{"formula": "trigonal La2Ni12P7", "sg": "P-3", "xc": "DFT (PBE)", "formation energy [eV per atom]": -0.74}
{"formula": "tetragonal Sr2ZrHfO6", "sg": "I4/m", "xc": "DFT (PBE)", "formation energy [eV per atom]": -3.36}
{"formula": "rhombohedral PbSiBiSb", "sg": "R3m", "xc": "LAK", "remark": "doubtful: it includes the strain energy of another functional's geometry", "formation energy [eV per atom]": 0.27}
{"formula": "MgSiO3", "sg": "R32", "xc": "DFT (r2SCAN)", "remark": "doubtful: it includes the strain energy of another functional's geometry", "formation energy [eV per atom]": -2.90, "lab value": "MgSiO3 (α1): formation enthalpy -1548.9 kJ/mol (298 K)"}
{"formula": "hexagonal AlCu", "sg": "P-6m2", "xc": "DFT (PBEsol)", "formation energy [eV per atom]": -0.13, "lab value": "AlCu (C2/m): formation enthalpy -9.8 kcal/mol (298 K)"}
{"formula": "cubic Mg4N", "sg": "Pm-3m", "xc": "DFT (PBEsol)", "formation energy [eV per atom]": -0.24}
{"formula": "In3GaAl3Sb7", "sg": "R3m", "xc": "MACE-MPA-0 (machine-learned potential)", "formation energy [eV per atom]": -0.13}
{"formula": "WC-type tantalum(IV) carbide", "xc": "DFT (r2SCAN)", "remark": "doubtful: it includes the strain energy of another functional's geometry", "formation energy [eV per atom]": -0.29, "lab value": "TaC (cubic, Fm-3m): formation enthalpy -143.1 kJ/mol (298 K)"}
{"formula": "hexagonal MoSSe", "sg": "P-6m2", "xc": "PBE+D3(BJ)", "formation energy [eV per atom]": -0.84}
{"formula": "rhombohedral Cd2SnGeO6", "sg": "R3", "xc": "DFT (PBEsol)", "formation energy [eV per atom]": -1.45}
{"formula": "GeSb2S4", "sg": "I-4m2", "xc": "DFT (PBE)", "remark": "doubtful: it includes the strain energy of another functional's geometry", "formation energy [eV per atom]": -0.13}
{"formula": "trigonal Al3As2Sb", "sg": "P3m1", "xc": "DFT (PBEsol)", "formation energy [eV per atom]": -0.30}
{"formula": "orthorhombic Rb2VPAs", "sg": "Immm", "xc": "DFT (PBEsol)", "formation energy [eV per atom]": -0.11}
{"formula": "tetragonal BaCa2Sn3O9", "sg": "P4/mmm", "xc": "MACE-MPA-0 (machine-learned potential)", "formation energy [eV per atom]": -2.26}
{"formula": "rhombohedral double perovskite Ba2BiTaO6", "xc": "DFT (PBE)", "formation energy [eV per atom]": -2.54}
{"formula": "La2AlTaO7", "sg": "Cmmm", "xc": "RPBE", "remark": "doubtful: it includes the strain energy of another functional's geometry", "formation energy [eV per atom]": -2.63}
{"formula": "tetragonal Ga2InAsSb2", "sg": "I-4m2", "xc": "PET-MAD-S 1.6 (machine-learned potential)", "formation energy [eV per atom]": 0.08}
{"formula": "monoclinic Li5AgCl6", "sg": "C2/m", "xc": "DFT (LDA)", "formation energy [eV per atom]": -1.76}
{"formula": "rhombohedral Ti2PtNiSn2", "sg": "R3m", "xc": "MACE-MPA-0 (machine-learned potential)", "formation energy [eV per atom]": -0.67}
{"formula": "orthorhombic VNbSe4", "sg": "Pmma", "xc": "BLYP", "remark": "doubtful: it includes the strain energy of another functional's geometry", "formation energy [eV per atom]": -0.54}
{"formula": "cubic CaNi2Se4", "sg": "Fd-3m", "xc": "MACE-MPA-0 (machine-learned potential)", "formation energy [eV per atom]": -0.48}
{"formula": "trigonal In3NPAs", "sg": "P3m1", "xc": "SCAN", "formation energy [eV per atom]": -0.06}
{"formula": "AgCuIn2", "sg": "P3m1", "xc": "DFT (r2SCAN)", "remark": "doubtful: it includes the strain energy of another functional's geometry", "formation energy [eV per atom]": 0.15}
{"formula": "trigonal TiZrS4", "sg": "P-3m1", "xc": "PET-OMat-S (machine-learned potential)", "remark": "doubtful: it includes the strain energy of another functional's geometry", "formation energy [eV per atom]": -1.37}